Calculations on Sc6Au5Ga [Cmmm] with r2SCAN yield an electron occupation of the 3d subshell per scandium atom of 1.9, a mean energy of the filled scandium 3d states measured from the Fermi level of -2.40 eV, an electron occupation of the 5d subshell per gold atom of 9.6, a mean energy of the filled gold 5d states measured from the Fermi level of -5.27 eV, an electron occupation of the 4s subshell per gallium atom of 1.3 and a mean energy of the filled gallium 4s states measured from the Fermi level of -6.53 eV.